Calculated properties

HSE12s gives TaPt in Cmcm a mean density of states in a window of roughly ±0.2 eV centred on E<sub>F</sub> of 0.562 states/eV per atom and a Fermi-surface average of v<sub>F</sub> of 4.208 10⁵ m/s.
LDA predicts that LiZnN in R3m has a mean density of states in a window of roughly ±0.2 eV centred on E<sub>F</sub> of 0.129 states/eV per atom.
r²SCAN+SOC gives B19 VPt in Pmma a mean density of states in a window of roughly ±0.2 eV centred on E<sub>F</sub> of 0.959 states/eV per atom and a Fermi-surface average of v<sub>F</sub> of 3.125 10⁵ m/s.
LDA (VWN) gives Rh<sub>3</sub>Al in Pm-3m (same cell size and shape as Rh<sub>3</sub>Ga) a mean density of states in a window of roughly ±0.2 eV centred on E<sub>F</sub> of 0.969 states/eV per atom and a Fermi-surface average of v<sub>F</sub> of 3.246 10⁵ m/s.
HSE gives WRu<sub>2</sub>Cu in Fm-3m a mean density of states in a window of roughly ±0.2 eV centred on E<sub>F</sub> of 0.744 states/eV per atom and a Fermi-surface average of v<sub>F</sub> of 3.976 10⁵ m/s.
GGA-PBEsol predicts that TiZnIn<sub>2</sub> in P4/mmm (same cell size and shape as ScZnIn<sub>2</sub>) has a mean density of states in a window of roughly ±0.2 eV centred on E<sub>F</sub> of 0.404 states/eV per atom.
OFR2 predicts that WAl<sub>5</sub> in R32 has a mean density of states in a window of roughly ±0.2 eV centred on E<sub>F</sub> of 0.261 states/eV per atom.
LDA predicts that CdTlF6 in P-1 has a mean density of states in a window of roughly ±0.2 eV centred on E<sub>F</sub> of 1.125 states/eV per atom.